Computed values

pristine Co(0001), acetylacetone (enol) adsorbed, 0.84 nm² supercell
functional: r2SCAN+rVV10
minimum C(molecule)–Co(surface) distance: 1.98 Å
minimum O(molecule)–Co(surface) distance: 2.07 Å
relative lengthening of the molecule's most elongated C-O bond upon adsorption: 9 %
adsorbate net charge from Bader analysis: -0.74 e